Calculated properties

| Crystal | Symmetry | Case | Theory | Remark | Result |
|---|---|---|---|---|---|
| O vacancy with 2 added F atoms near the monoclinic HfO₂(001)/amorphous SiO₂ interface | - | 0.8 Å from interface 2 in m-HfO₂ | hybrid DFT (HSE06) | one site in one model; a lower state of another sort isn't counted; not checked against measurements | binding energy (positive if bound) relative to 2 separate atoms of interstitial F 3.4 Å into the monoclinic HfO2 (Fermi level at the VBM of monoclinic HfO2) 6.18 eV; binding energy (positive if bound) relative to 2 separate atoms of interstitial F 3.4 Å into the monoclinic HfO2 (Fermi level at mid-gap of monoclinic HfO2) 6.18 eV |
| a-InGaZnO (In:Ga:Zn = 2:3:1) | - | Zn atom (with a share of the trapped electrons; neighbours O at 2.04, 2.05 and 2.29 Å; nearest metal Ga at 2.54 Å; 1.56 Å from the defect) at an O vacancy with one H 2.5 Å away (charge -1; as H on metal; the missing O was bonded to 2 Ga and 1 Zn; the metals nearest to the vacant site are Ga at 1.4 Å, Zn at 1.6 Å, Ga at 2.9 Å, Ga at 3.4 Å and Zn at 3.4 Å) | LAK ΔSCF on r2SCAN geometries | not checked against measurements; a learned potential made the glass; metals trap two of the electrons, and in HSE06 such forms are almost never as stable as charge +1; without the cell's charged background, about 0.2 eV higher per unit of positive charge | ΔEB(Zn 2p) with respect to the pristine-film Zn average 0.05 eV |
| a-La₂Hf₂O₇ | - | reaction La-O + H2O → La-OH + H-O of one molecule with one La-O bond, low-product bond of 2.5 Å, the attacked La in 7-fold O coordination, the leaving O linked to 2 Hf and 1 La at 105° and 108° to the bond | r2SCAN on r2SCAN+rVV10 geometries | the same calculation in r2SCAN+rVV10 missed its lab check on reaction energies; a learned potential made the glass; other bonds change too; the search is unsure in glasses with a metal; the attacked bond doesn't fully break; the energy may include a settling of the glass | ΔEr with respect to the isolated gas molecule and the empty glass host (exothermic if < 0) -1.55 eV |
| (2×1)-reconstructed Si(100) surface with each dimer capped by one OH and one H and all OH on the same side of the row | - | band of the Si-O stretch of O bonded to Mo and Si (mixed with the Mo-O stretch of O bonded to Mo and Si; one mode per cell) at the reacting site before the step O-H* + O-MoO2Cl* → (O)2MoO2* + HCl (earlier: MoO2Cl2 binds at O-H and loses Cl as HCl), simulation cell of 1.2 nm² | r2SCAN+rVV10 | not checked against measurements | out-of-plane IR intensity per cell 0.3 km/mol |
| molybdenum (Mo) | Im-3m | ordered alloy with Ni substituting for 1 of 16 Mo atoms, neutral Mo₁₅Ni supercell, space group Pm-3m, uniaxial tension along [100], transverse stresses relaxed | DFT (PBEsol) | - | true tensile stress at 1% strain 3.32 GPa; true tensile stress at 2.5% strain 7.94 GPa; true tensile stress at 5% strain 14.6 GPa; true tensile stress at 7.5% strain 19.8 GPa; true tensile stress at 10% strain 23.2 GPa; true tensile stress at 11.2% strain 23.9 GPa |
| aqueous conversion of [CuI2(H2O)2]⁻ (tetrahedral, singlet) to [CuI2(H2O)]⁻ (trigonal planar, singlet) | - | balancing H2O in the liquid state | ωB97M-V/SMD//B3LYP-D4 with 12 explicit outer waters and a learned potential's vibrations | not checked against measurements; unsure by about 10 kJ/mol | ΔG⦵ at 25 °C 1.0 kJ mol⁻¹ |
| hydroxylated monoclinic HfO2(-111), with 2.3 terminal OH, 2.3 bridging OH and 2.3 H2O per nm² | - | F atom (in C4F5; bonded to C; F-C 1.36 Å; one of 3 alike) of reacted hexafluorobutadiene (split into F (on Hf) and C4F5 (on O)), coverage 0.76 per nm² | r2SCAN ΔSCF on r2SCAN+rVV10 geometries | its lab check passed, but had no case like this; other products may be lower | F 1s binding energy (referenced to the vacuum level of the adsorbate-free surface, calibrated to one measured line) 691.70 eV |
| a-InGaZnO (In:Ga:Zn = 1:3:2) | - | H atom (neighbours Ga at 1.75 Å (which has 4 O), Zn at 1.81 Å (4 O); nearest O at 2.45 and 2.62 Å) at interstitial H (charge -1; as H on metal; nearest metals Ga at 1.8 Å, Zn at 1.8 Å, Zn at 2.8 Å, In at 2.9 Å and Ga at 3.1 Å) | DFT (r2SCAN) | such values missed their lab check, which had only other elements; a learned potential made the glass; usually not the lowest form at this charge | ²H quadrupole coupling C_Q (eQV_zz/h) 0.033 MHz; quadrupolar asymmetry parameter ηQ 0.81 |
| SiH₃Cl* dissociation to SiH₂Cl* and H* on CH₃CH(CH₃)O-precovered (4.4 nm⁻²), Si-terminated C54-TiSi₂(111) | - | A = 1.36 nm² | harmonic transition-state theory on RPBE//rev-vdW-DF2 | the surface itself rearranges; the layer rearranges into a lower form than its reference; an adsorbed state may be short-lived; the layer has a lower arrangement that the search missed; counts from the reactant's rearranged layer; the top may be too high, as its layer is in a higher form than the reactant's; the search may have missed a lower arrangement of the layer | log10(kf/s⁻¹) at 200 °C -5.1; log10(kf/s⁻¹) at 300 °C -2.4; log10(kf/s⁻¹) at 400 °C -0.5 |
| single In adatom on 1L-MoTe₂ | - | - | DFT (PBEsol) | the same calculation in r2SCAN+rVV10 missed its lab check on barriers; the program warned about an electronic state | hopping diffusion barrier E_hop along the lowest-barrier direction 0.120 eV |
| alpha-quartz SiO2 | P3221 | B on Si's site next to interstitial Na, charge -1, spin 1/2, about C1 symmetry, nucleus: O with 2 Si at 1.60 to 1.75 Å and 1 Na at 2.23 Å, 1.75 Å from the atom with the most spin | hybrid DFT (HSE06) | this charge is never the stable one | smallest-magnitude principal value of the ¹⁷O hyperfine tensor -148 MHz; ¹⁷O A-tensor eigenvalue of intermediate magnitude -150 MHz; ¹⁷O A-tensor eigenvalue of largest magnitude -195 MHz; core-polarisation term of the isotropic ¹⁷O HFCC 9.49 MHz |
| rutile titanium dioxide | - | Cr(Ti), spin magnetic moments of 0 and 1 μB in charge states +2 and +1, respectively | r2SCAN + one-dimensional multiphonon theory with HSE06 coupling | a lower electronic state was found; depends on the cell's size; from an extrapolated curve; other routes probably dominate; such values missed their lab check badly, and real capture can be far faster | electron capture cross-section σn at 300 K via direct multiphonon emission, defect charge q = +2 before capture 1.1e-18 cm² |